Calculated properties

vdW-DF-C09 run on tetragonal intermetallic CaYPt2 (P4/mmm), (110) surface plane, film thickness 12.2 Å (remark: doubtful) finished: density of states within about 0.2 eV of the Fermi level = 0.531 states/eV per atom
rev-vdW-DF2 run on trigonal Hf2Ta2SSe7 (P3m1), neutral Ta(i), supercell of 36 atoms finished: density of states within about 0.4 eV of the Fermi level = 0.482 states/eV per atom
r²SCAN run on rhombohedral intermetallic Ti4V9 (R-3m), neutral v(Ti) (16-fold site), supercell of 52 atoms finished: mean outward shift of the defect site's first shell of neighbours = 0.097 Å, largest shift of a host atom = 0.270 Å
HSE12 run on LaAu3Al3 (Pmmn), (100) surface, 8.8 Å film finished: density of states within about 0.2 eV of the Fermi level = 0.320 states/eV per atom